formula; space group; theory; remark; result
Co47Ga16Bi; Fmm2; DFT-r2SCAN; -; "max. atomic moment 2.19 Bohr magnetons; saturation magnetisation μ_0M_s 1.20 T; modulus of the electron spin polarization P(E_F) 44 %; energy of the lowest non-ferromagnetic order relative to the ferromagnetic state 32 meV per magnetic atom"
Fe2NiP; I-4; DFT-r2SCAN; -; "max. atomic moment 2.71 Bohr magnetons; saturation magnetisation μ_0M_s 1.26 T; modulus of the electron spin polarization P(E_F) 48 %; energy of the lowest non-ferromagnetic order relative to the ferromagnetic state 31 meV per magnetic atom"
Ce2Ta3O8Se2; Pnnm; DFT-r2SCAN; the magnetic order is undecided; "max. atomic moment 0.95 Bohr magnetons; saturation magnetisation μ_0M_s 0.00 T"
Fe2Co13; P-1; DFT-r2SCAN; -; "max. atomic moment 2.91 Bohr magnetons; saturation magnetisation μ_0M_s 2.08 T; modulus of the electron spin polarization P(E_F) 61 %; energy of the lowest non-ferromagnetic order relative to the ferromagnetic state 81 meV per magnetic atom"
barite-type barium manganate; -; DFT-r2SCAN; the magnetic order is undecided; "max. atomic moment 0.80 Bohr magnetons; energy of the lowest non-ferromagnetic order relative to the ferromagnetic state 1 meV per magnetic atom"
Fe3Pd4; I4/mmm; DFT-r2SCAN; -; "max. atomic moment 3.30 Bohr magnetons; saturation magnetisation μ_0M_s 1.30 T; modulus of the electron spin polarization P(E_F) 59 %; energy of the lowest non-ferromagnetic order relative to the ferromagnetic state 9 meV per magnetic atom"
GdBiS3; Pnma; r2SCAN+rVV10; the magnetic order is undecided; "max. atomic moment 6.98 Bohr magnetons; saturation magnetisation μ_0M_s 0.00 T; energy of the lowest non-ferromagnetic order relative to the ferromagnetic state 0.0 meV per magnetic atom"
Na2Ni3O5; C2/m; r2SCAN+U; the magnetic order is undecided; "max. atomic moment 1.42 Bohr magnetons; saturation magnetisation μ_0M_s 0.24 T; modulus of the electron spin polarization P(E_F) 100 %; energy of the lowest non-ferromagnetic order relative to the ferromagnetic state -30 meV per magnetic atom"
GdMg2Ir; Cmcm; r2SCAN+rVV10; the magnetic order is undecided; "max. atomic moment 7.10 Bohr magnetons; saturation magnetisation μ_0M_s 0.00 T; modulus of the electron spin polarization P(E_F) 0.00 %; energy of the lowest non-ferromagnetic order relative to the ferromagnetic state -1 meV per magnetic atom"
Bi7Cu16O28(PO4); C2; r2SCAN+U; -; "max. atomic moment 0.63 Bohr magnetons; saturation magnetisation μ_0M_s 0.00 T"
Gd8Nb7O28(PO4); C2; DFT-r2SCAN; the magnetic order is undecided; "max. atomic moment 6.88 Bohr magnetons; saturation magnetisation μ_0M_s 0.00 T; energy of the lowest non-ferromagnetic order relative to the ferromagnetic state -1 meV per magnetic atom"
CuGeF6; I4/mmm; DFT-r2SCAN; -; "max. atomic moment 0.82 Bohr magnetons; saturation magnetisation μ_0M_s 0.11 T; energy of the lowest non-ferromagnetic order relative to the ferromagnetic state 7 meV per magnetic atom"
Hf3Co2Au3; P4/mmm; DFT-r2SCAN; -; "max. atomic moment 1.63 Bohr magnetons; saturation magnetisation μ_0M_s 0.18 T; modulus of the electron spin polarization P(E_F) 33 %; energy of the lowest non-ferromagnetic order relative to the ferromagnetic state 21 meV per magnetic atom"
Ca8Mn15CoSb16; Cm; r2SCAN+rVV10; -; "max. atomic moment 4.22 Bohr magnetons; saturation magnetisation μ_0M_s 0.08 T; energy of the lowest non-ferromagnetic order relative to the ferromagnetic state -217 meV per magnetic atom"
SrNdCrO4; I4mm; DFT-HSE06; 4f moments left out; "max. atomic moment 2.34 Bohr magnetons; saturation magnetisation μ_0M_s 0.00 T; energy of the lowest non-ferromagnetic order relative to the ferromagnetic state -78 meV per magnetic atom"
CaV3O8; P2_1/m; DFT-r2SCAN; -; "max. atomic moment 0.58 Bohr magnetons; saturation magnetisation μ_0M_s 0.00 T; energy of the lowest non-ferromagnetic order relative to the ferromagnetic state -3 meV per magnetic atom"